Calculated properties

BaLaZn₂Si₂ (space group P3̄m1), +2% biaxial strain in the (0001) plane, other dimensions held
functional: sX-LDA
average DOS within approximately ±0.2 eV of the Fermi level: 0.564 states/eV per atom

TiRuIrIn (space group F4̄3m)
functional: DFT (r2SCAN)
average DOS within approximately ±0.2 eV of the Fermi level: 0.135 states/eV per atom
G_Hill: 108.3 GPa
VRH Young's modulus: 279.9 GPa
C11: 352.0 GPa
C12: 159.9 GPa
C44: 117.4 GPa

C15 NbCr₂, +0.8% uniaxial strain along [001]
functional: AM05
average DOS within approximately ±0.2 eV of the Fermi level: 1.164 states/eV per atom
elastic strain energy: 0.446 meV atom⁻¹
axial stress under uniaxial loading (tensile positive): 1.383 GPa

Mo₈FeW (space group P1̄)
functional: PBEsol+SOC
remark: not the ground state
average DOS within approximately ±0.2 eV of the Fermi level: 0.703 states/eV per atom
maximum local spin moment: 2.357 μ_B
magnitude of the largest atomic orbital magnetic moment: 0.090 μ_B

CaCuRuGe₂ (space group I4̄m2)
functional: HISS
average DOS within approximately ±0.2 eV of the Fermi level: 0.451 states/eV per atom

Cu₂Co₂PtNi (space group P4/mmm)
functional: AM05
average DOS within approximately ±0.2 eV of the Fermi level: 1.165 states/eV per atom
spin polarization near the Fermi level: -68.56 %
maximum local spin moment: 1.661 μ_B

Ba₃Al₂Zn (space group P4/mmm)
functional: hybrid DFT (HSE06)
average DOS within approximately ±0.2 eV of the Fermi level: 0.656 states/eV per atom
G_Hill: 12.56 GPa
VRH Young's modulus: 31.64 GPa
C11: 29.46 GPa
C12: 20.94 GPa
C13: 16.62 GPa

La3YO (space group Pm-3m), at 1 GPa
functional: r²SCAN+SOC
average DOS within approximately ±0.2 eV of the Fermi level: 0.778 states/eV per atom